Sc₄AgAl₃ (Pmmm, #47)
functional: r²SCAN
⟨V_Bader⟩(Sc): 12.5 Å³
⟨V_Bader⟩(Ag): 26.9 Å³
⟨V_Bader⟩(Al): 26.4 Å³